{"compound": "AlNb2O6", "space_group": "P42/mnm", "system": "double counting: following, bands: r2scan, kelvin: 600", "method": "r2SCAN+DMFT at 600 K, paramagnetic", "E_g (DMFT, paramagnetic) [eV]": 0.0, "max. long-lived local moment m_z (DMFT, PM phase) [μB]": 0.33, "highest DMFT-calculated instantaneous local moment along the quantization axis [μB]": 1.39}
{"compound": "Cd2HgSe2Te(100)", "space_group": "Imm2", "method": "r2SCAN", "surface energy per unit area [J/m²]": 0.27}
{"compound": "ordered In0.5Al0.5SiS3", "space_group": "P1", "method": "r2SCAN", "shear modulus G [GPa]": 18, "modulus of elasticity [GPa]": 45}
{"compound": "As2CuF12O8S4", "space_group": "P21/c", "method": "HSE06", "calculated energy gap [eV]": 4.18}
{"compound": "CuNa7O24Os4Ta4", "space_group": "R3", "method": "r2SCAN+U", "net spin moment [μB/atom]": 0.00}
{"compound": "Ge2TaV", "space_group": "P21/m", "method": "r2SCAN", "calculated energy gap [eV]": 0.00}
{"compound": "Ca3O4Sn", "space_group": "Pmc21", "method": "r2SCAN", "ΔH_f [eV/atom]": -2.73}
{"compound": "Mg3O5Ti", "space_group": "P3", "method": "r2SCAN", "net spin moment [μB/atom]": 0.00}
{"compound": "Cs2Cu2Te4Ti(010)", "space_group": "C222", "method": "r2SCAN", "surface energy per unit area [J/m²]": 0.26}
{"compound": "Cu2O5S", "space_group": "C2/c", "method": "r2SCAN+U", "D_calc [g/cc]": 4.60, "formation energy ΔE_cp relative to the most competing phases [meV per atom]": 42, "expt.": "Cu2O5S (dolerophanite, C2/m): density = 4.171 g/cm³ (298 K, X-ray density, X-ray diffraction)"}
{"compound": "Ag4S3Zn", "space_group": "Pca21", "method": "r2SCAN", "net spin moment [μB/atom]": 0.00}
{"compound": "H5NiTa4", "space_group": "I-4m2", "method": "r2SCAN", "ΔH_f [eV/atom]": -0.12}